HfO2:Ca (9.38 cat%) in the monoclinic P21/c phase with compensating V_O on 4.69% of sites, fully relaxed Hf29Ca3O61 supercell, one special quasi-random structure
functional: r2SCAN+rVV10
remark: not checked against measurements; the polar phase is strongly distorted; a more distorted form of the stress-free polar phase is lower
energy difference from the polar Pca2_1 phase, E − E(Pca2_1): -4.0 meV per formula unit

HfO2:Ba (6.25 cat%) in the monoclinic P21/c phase with compensating V_O on 3.12% of sites, fully relaxed Hf30Ba2O62 supercell, one special quasi-random structure
functional: r2SCAN meta-GGA
remark: not checked against measurements
energy difference from the polar Pca2_1 phase, E − E(Pca2_1): -14.8 meV per formula unit

Al/V co-doped tetragonal ZrO2 (P42/nmc) with 9.38% Al and 9.38% V on the cation sites, fully relaxed Zr26Al3V3O64 supercell, one special quasi-random structure
functional: r2SCAN meta-GGA
remark: the same calculation in r2SCAN+rVV10 missed its lab check; the polar phase is strongly distorted; the tetragonal cell is distorted, and is tetragonal only on average
energy difference from the polar Pca2_1 phase, E − E(Pca2_1): -49.2 meV per formula unit

tetragonal Hf0.5Zr0.5O2 (P42/nmc), fully relaxed Hf16Zr16O64 supercell, one special quasi-random structure
functional: HSE06 on r2SCAN+rVV10 geometries
remark: the same calculation in r2SCAN+rVV10 missed its lab check
energy difference from the polar Pca2_1 phase, E − E(Pca2_1): 54.2 meV per formula unit

tetragonal (P42/nmc) ZrO2 with Ce on 12.5% of the cation sites, the dopants occupying adjacent cation planes in turn, normal to the c axis of the polar phase, Zr28Ce4O64 supercell, zero stress
functional: HSE06 on r2SCAN+rVV10 geometries
remark: the same calculation in r2SCAN+rVV10 missed its lab check
energy difference from the polar Pca2_1 phase, E − E(Pca2_1): 9.2 meV per formula unit

antipolar orthorhombic (Pbca) HfO2 with La on 6.25% of the cation sites and Ta on 6.25% of the cation sites, stress-free, one quasi-random Hf28La2Ta2O64 cell
functional: DFT (PBEsol)
remark: not checked against measurements
energy difference from the polar Pca2_1 phase, E − E(Pca2_1): -15.8 meV per formula unit

tetragonal (P42/nmc) ZrO2 with Y on 6.25% of the cation sites, Sc on 6.25% of the cation sites and compensating vacancies on 3.12% of the O sites, stress-free, one quasi-random Zr28Y2Sc2O62 cell
functional: DFT-LDA
remark: the same calculation in r2SCAN+rVV10 missed its lab check; a more distorted form of the stress-free polar phase is lower
energy difference from the polar Pca2_1 phase, E − E(Pca2_1): -42.4 meV per formula unit

antipolar o-HfO2 (Pbca) with Ce substituted at 18.8% of the cation sites, fully relaxed Hf26Ce6O64 supercell, one special quasi-random structure
functional: HSE06 on r2SCAN+rVV10 geometries
remark: not checked against measurements
energy difference from the polar Pca2_1 phase, E − E(Pca2_1): -0.2 meV per formula unit

dual cation-doped m-ZrO2 (P21/c) with Ga on 6.25% and Sc on 6.25% of cation sites and charge-compensating vacancies on 3.12% of O sites, fully relaxed Zr28Ga2Sc2O62 supercell, one special quasi-random structure
functional: DFT (PBEsol)
remark: not checked against measurements; the polar phase is strongly distorted
energy difference from the polar Pca2_1 phase, E − E(Pca2_1): -44.8 meV per formula unit

(Gd, Si)-codoped HfO2 in the antipolar Pbca structure (6.25% and 3.12% cation substitution, respectively, with compensating vacancies at 1.56% of O sites), fully relaxed Hf29Gd2SiO63 supercell, one special quasi-random structure
functional: HSE06 on r2SCAN+rVV10 geometries
remark: not checked against measurements
energy difference from the polar Pca2_1 phase, E − E(Pca2_1): -4.1 meV per formula unit

non-polar orthorhombic (Pbcn) HfO2 with Sc on 12.5% of the cation sites and Ta on 12.5% of the cation sites, stress-free, one quasi-random Hf24Sc4Ta4O64 cell
functional: HSE06 on r2SCAN+rVV10 geometries
remark: not checked against measurements
energy difference from the polar Pca2_1 phase, E − E(Pca2_1): -33.9 meV per formula unit

Te-doped monoclinic Hf0.5Zr0.5O2 (P21/c) with 3.12% of cation sites substituted, fully relaxed Zr16Hf15TeO64 supercell, one special quasi-random structure
functional: DFT (PBEsol)
remark: not checked against measurements
energy difference from the polar Pca2_1 phase, E − E(Pca2_1): -57.1 meV per formula unit

monoclinic (P21/c) HfO2 with Zr on 25% of cation sites, the dopants filling adjacent cation planes in turn, normal to the polar phase's b axis, Hf24Zr8O64 supercell, zero stress
functional: HSE06 on r2SCAN+rVV10 geometries
remark: not checked against measurements
energy difference from the polar Pca2_1 phase, E − E(Pca2_1): -67.4 meV per formula unit

non-polar orthorhombic HfO2 (space group Pbcn) doped with 12.5 cat.% In and charge-balanced by oxygen vacancies on 3.12% of oxygen sites, fully relaxed Hf28In4O62 supercell, one special quasi-random structure
functional: DFT (PBEsol)
remark: not checked against measurements
energy difference from the polar Pca2_1 phase, E − E(Pca2_1): 69.7 meV per formula unit

monoclinic (P21/c) Hf0.25Zr0.75O2, stress-free, one quasi-random Zr24Hf8O64 cell
functional: DFT-LDA
remark: not checked against measurements
energy difference from the polar Pca2_1 phase, E − E(Pca2_1): -41.7 meV per formula unit

nonpolar orthorhombic Pbcn polymorph of HfO2 at cation fractions of 6.25% Sc and 6.25% Nb, fully relaxed Hf28Sc2Nb2O64 supercell, one special quasi-random structure
functional: HSE06 on r2SCAN+rVV10 geometries
remark: not checked against measurements
energy difference from the polar Pca2_1 phase, E − E(Pca2_1): -14.6 meV per formula unit

orthorhombic antipolar ZrO2 (space group No. 61, Pbca) containing gadolinium on 6.25% and tantalum on 6.25% of its cation sites, fully relaxed Zr28Gd2Ta2O64 supercell, one special quasi-random structure
functional: HSE06 on r2SCAN+rVV10 geometries
remark: not checked against measurements
energy difference from the polar Pca2_1 phase, E − E(Pca2_1): -7.8 meV per formula unit

tetragonal (P42/nmc) HfO2 with Sn on 3.12% of the cation sites and uncompensated vacancies on 1.56% of the O sites, stress-free, one quasi-random Hf31SnO63 cell
functional: HSE06 on r2SCAN+rVV10 geometries
remark: the same calculation in r2SCAN+rVV10 missed its lab check
energy difference from the polar Pca2_1 phase, E − E(Pca2_1): 58.8 meV per formula unit

orthorhombic antipolar HfO2 (space group No. 61, Pbca) containing scandium on 6.25% and tantalum on 6.25% of its cation sites, fully relaxed Hf28Sc2Ta2O64 supercell, one special quasi-random structure
functional: r2SCAN+rVV10
remark: not checked against measurements
energy difference from the polar Pca2_1 phase, E − E(Pca2_1): -18.2 meV per formula unit

antipolar o-ZrO2 (Pbca) with Ce substituted at 12.5% of the cation sites, fully relaxed Zr28Ce4O64 supercell, one special quasi-random structure
functional: r2SCAN meta-GGA
remark: not checked against measurements
energy difference from the polar Pca2_1 phase, E − E(Pca2_1): -0.6 meV per formula unit

tetragonal P42/nmc HfO2 co-doped with Nb on 6.25% of cation sites and N on 3.12% of anion sites, fully relaxed Hf30Nb2O62N2 supercell, one special quasi-random structure
functional: r2SCAN meta-GGA
remark: the same calculation in r2SCAN+rVV10 missed its lab check; the tetragonal cell has distorted in this method
energy difference from the polar Pca2_1 phase, E − E(Pca2_1): 65.7 meV per formula unit

non-polar orthorhombic (Pbcn) HfO2 with N on 9.38% of the anion sites and compensating vacancies on 4.69% of the O sites, stress-free, Hf32O55N6 cell
functional: r2SCAN meta-GGA
remark: not checked against measurements
energy difference from the polar Pca2_1 phase, E − E(Pca2_1): 124.3 meV per formula unit

monoclinic (P21/c) HfO2 with La on 12.5% of the cation sites, Ti on 6.25% of the cation sites and compensating vacancies on 3.12% of the O sites, stress-free, one quasi-random Hf26La4Ti2O62 cell
functional: r2SCAN meta-GGA
remark: not checked against measurements; the polar phase is strongly distorted
energy difference from the polar Pca2_1 phase, E − E(Pca2_1): -12.8 meV per formula unit

antipolar orthorhombic (Pbca) ZrO2 with Ce on 25% of the cation sites, stress-free, one quasi-random Zr24Ce8O64 cell
functional: r2SCAN meta-GGA
remark: not checked against measurements; the polar phase is strongly distorted
energy difference from the polar Pca2_1 phase, E − E(Pca2_1): 6.1 meV per formula unit